Simulation summary

SnO (Pmn21, #31) by DFT (LDA) => effective mass of electrons 0.33 m₀
Nb4Si3C (Pm-3m, #221) by DFT-PBEsol (remark: doubtful: it includes the strain energy of another functional's geometry) => ΔH_mix relative to NbC (Fm-3m) and NbSi (Fm-3m) 287.4 meV atom⁻¹
SnSeTe (P3m1, #156), nanosheet, thickness of 2 layers by PBEsol+D3(BJ) (remark: doubtful) => work function Φ 4.86 eV
Zn2SSe (P3m1, #156), (11-20) surface plane, film 7.8 angstroms in thickness by DFT (LDA) => electron affinity (EA) 3.67 eV